Computed values

formula; space group; case; functional; net spin on all the In atoms [electrons]; net spin on all the Ir atoms [electrons]; net spin on all the O atoms [electrons]
bixbyite diindium trioxide; Ia-3; iridium at the indium position, charge +2, spin 1, on the In site with 6 O at a mean 2.18 Å, about Ci symmetry; r²SCAN on HSE06 geometries; 0.05; 1.15; 0.80